Computed values

With RPBE//PBE0-D3(BJ), we obtain for the gas-phase reaction Zn(C2H5)(dmap) → Zn(C2H5)(CH3) + CH3N(CH3)CH2CHO (dmap: 1-dimethylamino-2-propoxide) (remark: the same calculation in ωB97M-V missed its lab check on main-group barriers) a ΔH‡(298 K), single step of 179.9 kJ/mol.